## gaseous W(NH2)3Cl2
ωB97X-D3(BJ) results
dipole moment: 5.92 D

## gaseous WBrCl4
ωB97X-D3(BJ) results
dipole moment: 0.28 D

## gaseous Ti(SiCl3)(CH3)Cl2
ωB97X-D3(BJ) results
dipole moment: 2.70 D

## gaseous Pt(OH)Cl(CO)2
ωB97X-D3(BJ) results
dipole moment: 4.09 D